Computed values

Task: estimate the HSE06 ΔSCF on r²SCAN+rVV10 geometries result for a C atom (in C5H5F3O2; bonded to O and 2 C, and to C of the surface) of reacted trifluoroacetylacetone (enol) (turned into C6H8F3O2 (with CH3 from the slab, on Si)) on α-cristobalite SiO₂(101) surface with 2.4 OSi(CH3)3 and 2.4 OH groups per nm² (θ = 0.61 nm⁻²) (remark: its lab check passed, but had no case like this; one of several forms of this termination; other products may be lower).
Answer: binding energy Eb of the carbon 1s level with respect to the vacuum level of the surface without adsorbates (calibrated to one measured line) 292.20 eV

Task: estimate the PBEsol ΔSCF on r²SCAN+rVV10 geometries result for a C atom (bonded to 3 H and Al, and to Hf of the surface) of intact adsorbed AlMe3 on clean (001)-oriented monoclinic HfO₂ surface (θ = 0.95 nm⁻²) (remark: its lab check passed, but had no case like this; the surface is metastable, as it has a lower form; at best metastable, as a reacted form is lower).
Answer: binding energy Eb of the carbon 1s level with respect to the vacuum level of the surface without adsorbates (calibrated to one measured line) 289.24 eV

Q: What does PBEsol ΔSCF on r²SCAN+rVV10 geometries give for a surface C atom (bonded to 3 C, and to C of the adsorbate; 0.2 Å above the adsorbate-free surface's top heavy atom; one of 2 alike) beside reacted AlMe2Cl (split into CH2AlCl (on C), CH3 (on C) and H (on C)) on hydrogen-free diamond(100) (2×1) symmetric-dimer surface (θ = 0.99 nm⁻²) (remark: its lab check passed, but had no case like this; other products may be lower)?
A: The binding energy Eb of the carbon 1s level with respect to the vacuum level of the surface without adsorbates (calibrated to one measured line) is 290.73 eV and the C 1s binding energy shift relative to the substrate peak is -0.33 eV.

Q: What does r²SCAN ΔSCF on r²SCAN+rVV10 geometries give for a C atom (bonded to N and 2 C; C-N 1.37 Å, C-C 1.40 to 1.41 Å) of intact adsorbed benzotriazole on monoclinic ZrO₂(-111) hydroxylated to 4.5 bridged OH groups/nm² (θ = 0.75 nm⁻²) (remark: its lab check passed, but had no case like this; at best metastable, as a reacted form is lower; a bond of the surface opens)?
A: The binding energy Eb of the carbon 1s level with respect to the vacuum level of the surface without adsorbates (calibrated to one measured line) is 290.55 eV.

Task: estimate the PBEsol ΔSCF on r²SCAN+rVV10 geometries result for a C atom (in C5H7CuO2; bonded to O and 2 C; one of 2 alike) of the adsorbed product of the step Cu(acac)2 → Cu(acac)* + acac* on clean Ir(111) (θ = 0.98 nm⁻²) (remark: its lab check passed, but had no case like this; the product may have lower forms; a charge-transfer final state, so the main line may lie higher).
Answer: C 1s BE (vs. EF, one-point calibration to experiment) 286.01 eV

Q: What does PBEsol ΔSCF on r²SCAN+rVV10 geometries give for a C atom (bonded to 3 F and C; one of 2 alike) of intact adsorbed hexafluoroacetylacetone (enol) on InP(110) (clean surface) (θ = 0.68 nm⁻²) (remark: its lab check passed, but had no case like this; less sure, as electrons probably drifted into a level that the hole pulls down)?
A: The binding energy Eb of the carbon 1s level with respect to the vacuum level of the surface without adsorbates (calibrated to one measured line) is 296.42 eV.

Q: What does r²SCAN ΔSCF on r²SCAN+rVV10 geometries give for a C atom (in a molecule with no bond to the surface; bonded to 2 F and C; one of 2 alike) of intact adsorbed hexafluorobutadiene on amorphous Al₂O₃ bearing 7.2 OH groups per square nanometer (θ = 0.90 nm⁻²) (remark: its lab check passed, but had no case like this; one small patch, and a learned potential made the glass; the surface is metastable, as it has a lower form)?
A: The binding energy Eb of the carbon 1s level with respect to the vacuum level of the surface without adsorbates (calibrated to one measured line) is 295.17 eV.

Q: What does RPBE ΔSCF on r²SCAN+rVV10 geometries give for a C atom (in C6H7; bonded to 3 H and C) of reacted Pt(MeCp)Me3 (split into C3H9Pt (on Al) and C6H7 (on Al)) on clean Al(111) (θ = 0.91 nm⁻²) (remark: its lab check passed, but had no case like this; other products may be lower; the hole is probably overscreened in this small cell; a charge-transfer final state, so the main line may lie higher)?
A: The C 1s BE (vs. EF, one-point calibration to experiment) is 285.56 eV.

Task: estimate the r²SCAN ΔSCF on r²SCAN+rVV10 geometries result for a C atom (in C6H14NSi; bonded to 3 H and C; one of 4 alike) of reacted SiH3(NiPr2) (split into C6H14NSi (on Pt) and 3 × H (on Pt)) on clean Pt(111) (θ = 0.94 nm⁻²) (remark: its lab check passed, but had no case like this; other products may be lower).
Answer: C 1s BE (vs. EF, one-point calibration to experiment) 284.30 eV

Q: What does r²SCAN ΔSCF on r²SCAN+rVV10 geometries give for a C atom (in C2H3O2, which has no bond to the surface; bonded to 2 O and C) of reacted acetic acid (split into C2H3O2 (with no bond to the surface) and H (on N)) on GaN(0001) with three NH₂ and one NH₃ per four outermost Ga atoms, one on each (θ = 0.95 nm⁻²) (remark: its lab check passed, but had no case like this; the slab has an unscreened polarization field; the slab's own field lowers the top's lines by roughly 0.2 eV against the substrate's; other products may be lower)?
A: The binding energy Eb of the carbon 1s level with respect to the vacuum level of the surface without adsorbates (calibrated to one measured line) is 291.80 eV.

Q: What does PBEsol ΔSCF on r²SCAN+rVV10 geometries give for a C atom (in C2H7OSn; bonded to 3 H and Sn; one of 2 alike) of the adsorbed product of the step O-SnMe3* + H2O → O-SnMe2(OH)* + CH4 (earlier: SnMe4 binds at O-H and loses Me as CH4) on amorphous InGaZnO4 with 6.9 OH per nm² (coverage 0.86 per nm²) (remark: its lab check passed, but had no case like this; one small patch, and a learned potential made the glass; the surface is metastable, as it has a lower form; the product may have lower forms)?
A: The binding energy Eb of the carbon 1s level with respect to the vacuum level of the surface without adsorbates (calibrated to one measured line) is 289.39 eV.

Q: What does r²SCAN ΔSCF on r²SCAN+rVV10 geometries give for a C atom (bonded to H, 2 C and Hf; one of 10 alike) of intact adsorbed HfCp2Cl2 on TiN(100) (clean surface) (θ = 0.86 nm⁻²) (remark: its lab check passed, but had no case like this; the hole is probably overscreened in this small cell; a charge-transfer final state, so the main line may lie higher)?
A: The C 1s BE (vs. EF, one-point calibration to experiment) is 285.39 eV.

Q: What does PBEsol ΔSCF on r²SCAN+rVV10 geometries give for a C atom (bonded to H and 2 C, and to Ni of the surface) of intact adsorbed pyrrole on pristine (010) facet of Pnma NiSi (smallest lattice constant b) (θ = 0.89 nm⁻²) (remark: its lab check passed, but had no case like this; the thin slab distorts; the surface is metastable, as it has a lower form)?
A: The C 1s BE (vs. EF, one-point calibration to experiment) is 284.71 eV.

Task: estimate the PBEsol ΔSCF on r²SCAN+rVV10 geometries result for a C atom (in C2H5; bonded to 2 H and C, and to Si of the surface) of reacted AlEt3 (split into C4H10AlF (with F from the slab, on F) and C2H5 (on Si)) on β-Si3N4(0001) with 6.0 F and 6.0 NH per nm² (coverage 0.67 per nm²) (remark: its lab check passed, but had no case like this; other products may be lower).
Answer: binding energy Eb of the carbon 1s level with respect to the vacuum level of the surface without adsorbates (calibrated to one measured line) 289.42 eV

Q: What does r²SCAN ΔSCF on r²SCAN+rVV10 geometries give for a C atom (in CH3; bonded to 3 H, and to Cu of the surface) of reacted Hf(MeCp)2Me(OMe) (split into C13H17HfO (on O) and CH3 (on Cu)) on Cu₂O(111) (clean surface) (θ = 0.81 nm⁻²) (remark: its lab check passed, but had no case like this; another termination may be more stable; the surface is metastable, as it has a lower form; includes a rearrangement of the slab; other products may be lower)?
A: The binding energy Eb of the carbon 1s level with respect to the vacuum level of the surface without adsorbates (calibrated to one measured line) is 287.95 eV.

Task: estimate the r²SCAN ΔSCF on r²SCAN+rVV10 geometries result for a C atom (in CH3N; bonded to 3 H and N) of the adsorbed product of the step NMe2* → NMe* + CH3* (earlier: NMe2 is adsorbed alone) on clean Cu(111) (θ = 1.14 nm⁻²) (remark: its lab check passed, but had no case like this; the product may have lower forms).
Answer: C 1s BE (vs. EF, one-point calibration to experiment) 284.93 eV